- cubic boron monoarsenide, Ar interstitial (Ar_i): DD-RSH-CAM dNN(Ar–B) at q = +1 1.87 angstrom, dNN(Ar–B) at q = 0 1.83 angstrom